C6Ti7 in R-3m, No. 166
functional: DFT-r2SCAN
ΔE_f: -0.93 eV/atom

Ge12Pd3Zr25 in P-31m, No. 162
functional: DFT-r2SCAN
ΔE_f: -0.79 eV/atom

Al3Be12Mg12P47Si22 in P1, No. 1
functional: LAK
ΔE_f: -0.43 eV/atom

Li3O4Ta in Pnma, No. 62
functional: DFT-r2SCAN
ΔE_f: -2.66 eV/atom

Hf2GaAl in P21/c
functional: DFT-r2SCAN
ΔE_f: -0.49 eV/atom

Rb2CuZn2Ga2AlS8 in Cc
functional: DFT-r2SCAN
ΔE_f: -1.12 eV/atom

As2Na2OV2 in I4/mmm, No. 139
functional: DFT-r2SCAN
ΔE_f: -1.15 eV/atom

Al3CuNa2Si2Zn in Imm2, No. 44
functional: DFT-r2SCAN
ΔE_f: -0.14 eV/atom

As4BeSi3Ta4 in P-42m, No. 111
functional: DFT-r2SCAN
ΔE_f: -0.49 eV/atom

La6O30W7 in R-3, No. 148
functional: r2SCAN+U
ΔE_f: -2.92 eV/atom

C40 Ge2Ta
functional: DFT-r2SCAN
ΔE_f: -0.20 eV/atom

Sn4TaTc24 in I-43m, No. 217, nonmagnetic calculation
functional: DFT-r2SCAN
ΔE_f: -0.03 eV/atom

B2HfMgO6 in R-3, No. 148
functional: r2SCAN+rVV10
ΔE_f: -3.11 eV/atom

CaO2Y in R-3m, No. 166
functional: DFT-r2SCAN
ΔE_f: -3.12 eV/atom

Cu5ZnGe5O14(CO4) in P1
functional: r2SCAN+U
ΔE_f: -1.39 eV/atom

AuNbTi in P4/nmm, No. 129
functional: rev-vdW-DF2
ΔE_f: -0.31 eV/atom